First-principles data

PdSiS3 (space group C2/m, no. 12), Au_Pd defect, 1 in 6 | r2SCAN+rVV10 | net μ_spin per cell: 1 μB | maximum local spin moment: 0.313 μB